DFT results

Task: estimate the revPBE result for YPtZn (space group I4mm).
Answer: calculated energy band gap 0.0 eV